First-principles data

compound & space group & case & theory & remark & result \\
\hline
MgAl$_2$Se$_2$S$_2$ & P$\bar{4}$ & - & TASK & - & hole effective mass (harmonic mean over directions) 1.423 mₑ \\
Pb2CdSTe2 & I4/mmm & - & r2SCANh & - & calculated direct band gap 1.581 eV \\
Sc$_3$O & P6$_3$22 & +0.5% biaxial strain in the (0001) plane & rSCAN & - & N(E) within ~0.2 eV of E$_F$ 1.266 states/eV per atom \\
IrPtNi$_2$Al$_4$ & I4mm & +1.5% uniaxial strain along [110] & HSE06 & - & calculated electronic band gap 0.00 eV \\
Al$_4$InP$_2$Sb$_3$ & Imm2 & -0.75% uniaxial strain along [001] & vdW-DF2 & - & volume per atom 28.8 Å³/atom \\
InGa$_3$Al$_3$As$_7$ & R3m & - & PET-OMAD-S (machine-learned potential) & - & bulk modulus B$_0$ 63 GPa \\
InGaCrAlO$_6$ & R3 & spins up-up-down & PBEsol & - & mean nearest-neighbour distance 1.940 Å \\
Pd$_3$AuIn$_5$Sn$_3$ & Cm & on the lattice of Cu3AuIn5Sn3 & PBEsol & - & N(E) within ~0.4 eV of E$_F$ 0.336 states/eV per atom \\
In$_2$NAs & R3m & - & PBEsol & - & N(E) within ~0.2 eV of E$_F$ 0.195 states/eV per atom \\
Pd7Li3 & C2/m & - & PBEsol & - & volume per atom 13.9 Å³/atom \\
Li$_{10}$Zn$_4$O$_9$ & P4$_2$/nmc & +0.5% biaxial strain in the (001) plane & DD-RSH-CAM & - & calculated direct band gap 6.129 eV \\
Mg$_4$Zn$_3$O$_7$ & R3m & - & MACE-MPA-0+D3(BJ) (machine-learned potential) & - & volume per atom 9.6 Å³/atom \\
SbAlP$_2$ & P$\bar{4}$m2 & at 2 GPa & PBEsol & - & calculated electronic band gap 0.00 eV \\
Mn$_2$Rh$_3$Sb & P$\bar{3}$m1 & - & TM & - & total magnetic moment per atom 1.62 Bohr magnetons per atom \\
Sr$_2$AgO$_2$I & R$\bar{3}$m & - & SOGGA & - & real refractive index (193 nm) 2.335; extinction coefficient k at 193 nm 1.251; polarization-averaged long-wavelength refractive index 2.086; signed birefringence (n$_ε$ − n$_ω$) -0.026 \\
LaYCu2O4 & P-3m1 & - & HSE06+BSE & doubtful & lowest direct exciton binding energy 0.949 eV; optical gap (lowest bright exciton) 3.295 eV; refractive index at 589 nm including excitonic effects 2.345 \\